Simulation summary

Task: estimate the r2SCAN+U shifted to the HSE06 gap result for orthorhombic Ag2GaCrF8 in Cmmm.
Answer: optical absorption edge at 1 μm⁻¹ (direct transitions only) 4.57 eV, calculated excess of the optical onset over the energy gap 0.51 eV, optical absorption edge at 10 μm⁻¹ (direct transitions only) 4.85 eV, direct absorption coefficient at 589 nm 0.00 per μm and photovoltaic efficiency limit of a 0.5 μm film from direct optical transitions 0.0 %

Task: estimate the r2SCAN shifted to the HSE06 gap result for Sr3Al2O6 in I4/mmm.
Answer: optical absorption edge at 1 μm⁻¹ (direct transitions only) 4.62 eV, calculated excess of the optical onset over the energy gap 0.98 eV, optical absorption edge at 10 μm⁻¹ (direct transitions only) 5.71 eV, direct absorption coefficient at 589 nm 0.00 per μm and photovoltaic efficiency limit of a 0.5 μm film from direct optical transitions 0.0 %

Q: What does r2SCAN+U shifted to the HSE06 gap give for SrNiTeO6 in P312?
A: The optical absorption edge at 1 μm⁻¹ (direct transitions only) is 3.33 eV, the calculated excess of the optical onset over the energy gap is 0.12 eV, the optical absorption edge at 10 μm⁻¹ (direct transitions only) is 3.47 eV, the direct absorption coefficient at 589 nm is 0.00 per μm and the photovoltaic efficiency limit of a 0.5 μm film from direct optical transitions is 2.1 %.

Q: What does r2SCAN shifted to the HSE06 gap give for monoclinic CaAg2(SeO3)2 in C2/m?
A: The optical absorption edge at 1 μm⁻¹ (direct transitions only) is 3.78 eV, the calculated excess of the optical onset over the energy gap is 0.18 eV, the optical absorption edge at 10 μm⁻¹ (direct transitions only) is 4.55 eV, the direct absorption coefficient at 589 nm is 0.00 per μm and the photovoltaic efficiency limit of a 0.5 μm film from direct optical transitions is 0.3 %.

Task: estimate the r2SCAN+U+rVV10 shifted to the HSE06 gap result for MnSnBr4 in C2/m.
Answer: optical absorption edge at 1 μm⁻¹ (direct transitions only) 3.52 eV, calculated excess of the optical onset over the energy gap 0.48 eV, optical absorption edge at 10 μm⁻¹ (direct transitions only) 3.79 eV, direct absorption coefficient at 589 nm 0.00 per μm and photovoltaic efficiency limit of a 0.5 μm film from direct optical transitions 1.1 %

Q: What does r2SCAN shifted to the HSE06 gap give for GdYO2Cl2 in P4mm?
A: The optical absorption edge at 1 μm⁻¹ (direct transitions only) is 6.39 eV, the calculated excess of the optical onset over the energy gap is 0.06 eV, the optical absorption edge at 10 μm⁻¹ (direct transitions only) is 6.52 eV, the direct absorption coefficient at 589 nm is 0.00 per μm and the photovoltaic efficiency limit of a 0.5 μm film from direct optical transitions is 0.0 %.

Q: What does r2SCAN shifted to the HSE06 gap + SOC give for tetragonal Cs3Pb2F7 in I4/mmm?
A: The optical absorption edge at 1 μm⁻¹ (direct transitions only) is 3.30 eV, the calculated excess of the optical onset over the energy gap is 0.00 eV, the optical absorption edge at 10 μm⁻¹ (direct transitions only) is 4.65 eV, the direct absorption coefficient at 589 nm is 0.00 per μm and the photovoltaic efficiency limit of a 0.5 μm film from direct optical transitions is 2.2 %.

Q: What does r2SCAN shifted to the HSE06 gap give for rhombohedral FrIF2 in R-3m?
A: The optical absorption edge at 1 μm⁻¹ (direct transitions only) is 5.87 eV, the calculated excess of the optical onset over the energy gap is 1.94 eV, the optical absorption edge at 10 μm⁻¹ (direct transitions only) is 6.67 eV, the direct absorption coefficient at 589 nm is 0.00 per μm and the photovoltaic efficiency limit of a 0.5 μm film from direct optical transitions is 0.0 %.

Task: estimate the r2SCAN shifted to the HSE06 gap result for rhombohedral Sc6MoO12 in R-3.
Answer: optical absorption edge at 1 μm⁻¹ (direct transitions only) 3.93 eV, calculated excess of the optical onset over the energy gap 0.13 eV, optical absorption edge at 10 μm⁻¹ (direct transitions only) 4.01 eV, direct absorption coefficient at 589 nm 0.00 per μm and photovoltaic efficiency limit of a 0.5 μm film from direct optical transitions 0.1 %

Task: estimate the r2SCAN+rVV10 shifted to the HSE06 gap result for tetragonal NaHgPS4 in I-4.
Answer: optical absorption edge at 1 μm⁻¹ (direct transitions only) 3.73 eV, calculated excess of the optical onset over the energy gap 0.40 eV, optical absorption edge at 10 μm⁻¹ (direct transitions only) 3.84 eV, direct absorption coefficient at 589 nm 0.00 per μm and photovoltaic efficiency limit of a 0.5 μm film from direct optical transitions 0.4 %

Q: What does r2SCAN shifted to the HSE06 gap give for rhombohedral LaAl4Cm3O12 in R32?
A: The optical absorption edge at 1 μm⁻¹ (direct transitions only) is 5.91 eV, the calculated excess of the optical onset over the energy gap is 0.16 eV, the optical absorption edge at 10 μm⁻¹ (direct transitions only) is 6.03 eV, the direct absorption coefficient at 589 nm is 0.00 per μm and the photovoltaic efficiency limit of a 0.5 μm film from direct optical transitions is 0.0 %.

Q: What does r2SCAN shifted to the HSE06 gap give for MgCd2S3 in Cmc21?
A: The optical absorption edge at 1 μm⁻¹ (direct transitions only) is 2.96 eV, the calculated excess of the optical onset over the energy gap is 0.02 eV, the optical absorption edge at 10 μm⁻¹ (direct transitions only) is 4.03 eV, the direct absorption coefficient at 589 nm is 0.00 per μm and the photovoltaic efficiency limit of a 0.5 μm film from direct optical transitions is 5.0 %.

Task: estimate the r2SCAN+rVV10 shifted to the HSE06 gap result for trigonal NaBaScCl6 in P-31c.
Answer: optical absorption edge at 1 μm⁻¹ (direct transitions only) 5.75 eV, calculated excess of the optical onset over the energy gap 0.03 eV, optical absorption edge at 10 μm⁻¹ (direct transitions only) 5.79 eV, direct absorption coefficient at 589 nm 0.00 per μm and photovoltaic efficiency limit of a 0.5 μm film from direct optical transitions 0.0 %

Task: estimate the r2SCAN shifted to the HSE06 gap result for monoclinic CsPbVO4 in P2_1/m.
Answer: optical absorption edge at 1 μm⁻¹ (direct transitions only) 5.00 eV, calculated excess of the optical onset over the energy gap 0.14 eV, optical absorption edge at 10 μm⁻¹ (direct transitions only) 5.01 eV, direct absorption coefficient at 589 nm 0.00 per μm and photovoltaic efficiency limit of a 0.5 μm film from direct optical transitions 0.0 %

Task: estimate the r2SCAN shifted to the HSE06 gap result for zircon ThGeO4.
Answer: optical absorption edge at 1 μm⁻¹ (direct transitions only) 6.10 eV, calculated excess of the optical onset over the energy gap 0.28 eV, optical absorption edge at 10 μm⁻¹ (direct transitions only) 7.04 eV, direct absorption coefficient at 589 nm 0.00 per μm and photovoltaic efficiency limit of a 0.5 μm film from direct optical transitions 0.0 %

Q: What does r2SCAN shifted to the HSE06 gap give for Na3EuF6 in R-3?
A: The optical absorption edge at 1 μm⁻¹ (direct transitions only) is 7.11 eV, the calculated excess of the optical onset over the energy gap is 1.88 eV, the optical absorption edge at 10 μm⁻¹ (direct transitions only) is 8.51 eV, the direct absorption coefficient at 589 nm is 0.00 per μm and the photovoltaic efficiency limit of a 0.5 μm film from direct optical transitions is 0.0 %.

Task: estimate the r2SCAN+U shifted to the HSE06 gap result for orthorhombic U3O7F in Amm2.
Answer: optical absorption edge at 1 μm⁻¹ (direct transitions only) 3.65 eV, calculated excess of the optical onset over the energy gap 0.56 eV, optical absorption edge at 10 μm⁻¹ (direct transitions only) 4.49 eV, direct absorption coefficient at 589 nm 0.00 per μm and photovoltaic efficiency limit of a 0.5 μm film from direct optical transitions 0.9 %

Task: estimate the r2SCAN+rVV10 shifted to the HSE06 gap result for C10H9N3O4 in P-1.
Answer: optical absorption edge at 1 μm⁻¹ (direct transitions only) 3.44 eV, calculated excess of the optical onset over the energy gap 0.09 eV, optical absorption edge at 10 μm⁻¹ (direct transitions only) 3.53 eV, direct absorption coefficient at 589 nm 0.00 per μm and photovoltaic efficiency limit of a 0.5 μm film from direct optical transitions 1.6 %

Q: What does r2SCAN+U+rVV10 shifted to the HSE06 gap give for monoclinic LiTiBr4 in P2/m?
A: The optical absorption edge at 1 μm⁻¹ (direct transitions only) is 2.95 eV, the calculated excess of the optical onset over the energy gap is 0.15 eV, the optical absorption edge at 10 μm⁻¹ (direct transitions only) is 3.80 eV, the direct absorption coefficient at 589 nm is 0.00 per μm and the photovoltaic efficiency limit of a 0.5 μm film from direct optical transitions is 2.6 %.

Q: What does r2SCAN+U shifted to the HSE06 gap give for Li2AlCrO4 in P2/m?
A: The optical absorption edge at 1 μm⁻¹ (direct transitions only) is 5.68 eV, the calculated excess of the optical onset over the energy gap is 0.35 eV, the optical absorption edge at 10 μm⁻¹ (direct transitions only) is 5.77 eV, the direct absorption coefficient at 589 nm is 0.00 per μm and the photovoltaic efficiency limit of a 0.5 μm film from direct optical transitions is 0.0 %.

Task: estimate the r2SCAN+rVV10 shifted to the HSE06 gap result for monoclinic RbPb3Br7 in C2/m.
Answer: optical absorption edge at 1 μm⁻¹ (direct transitions only) 3.46 eV, calculated excess of the optical onset over the energy gap 0.15 eV, optical absorption edge at 10 μm⁻¹ (direct transitions only) 3.81 eV, direct absorption coefficient at 589 nm 0.00 per μm and photovoltaic efficiency limit of a 0.5 μm film from direct optical transitions 1.4 %

Task: estimate the r2SCAN+rVV10 shifted to the HSE06 gap result for hannayite ((NH4)2Mg3(HPO4)4·8H2O).
Answer: optical absorption edge at 1 μm⁻¹ (direct transitions only) 8.07 eV, calculated excess of the optical onset over the energy gap 0.94 eV, optical absorption edge at 10 μm⁻¹ (direct transitions only) 8.91 eV, direct absorption coefficient at 589 nm 0.00 per μm and photovoltaic efficiency limit of a 0.5 μm film from direct optical transitions 0.0 %

Q: What does r2SCAN+rVV10 shifted to the HSE06 gap give for hexagonal YAuS2 in P6_3/mmc?
A: The optical absorption edge at 1 μm⁻¹ (direct transitions only) is 3.48 eV, the calculated excess of the optical onset over the energy gap is 0.89 eV, the optical absorption edge at 10 μm⁻¹ (direct transitions only) is 3.55 eV, the direct absorption coefficient at 589 nm is 0.00 per μm and the photovoltaic efficiency limit of a 0.5 μm film from direct optical transitions is 1.0 %.

Q: What does r2SCAN shifted to the HSE06 gap + SOC give for Cs4PbCl6 in R-3c?
A: The optical absorption edge at 1 μm⁻¹ (direct transitions only) is 4.47 eV, the calculated excess of the optical onset over the energy gap is 0.00 eV, the optical absorption edge at 10 μm⁻¹ (direct transitions only) is 4.47 eV, the direct absorption coefficient at 589 nm is 0.00 per μm and the photovoltaic efficiency limit of a 0.5 μm film from direct optical transitions is 0.0 %.